rev-vdW-DF2 run on uncoated GaN(10-10) substrate, ordered monolayer of the carboxylic acid C8H8O2 (R-COOH → RCOO* + H*, R = benzyl, H* on a surface anion), 3.04 molecules per nm², 1 per cell (remark: not checked against measurements) finished: energy change per molecule on reaction of the gas with the uncoated surface (negative if energy is released) = -3.85 eV, grafting energy per unit area from the vapour onto the ungrafted surface (negative = favourable) = -11.7 eV/nm²
r2SCAN run on cubic Y2O3 [Ia-3], Bi on Y's site, charge +2, on the Y site with 6 O at 2.28 Å (remark: such values missed their lab check, which had only other elements) finished: initial-state Y 3d core-level binding-energy shift relative to the perfect crystal, averaged over 6 atoms 3.6 Å from the defect center = 0.68 eV, initial-state Y 3d core-level binding-energy shift relative to the perfect crystal, averaged over 3 atoms 4.0 Å from the defect center = 0.53 eV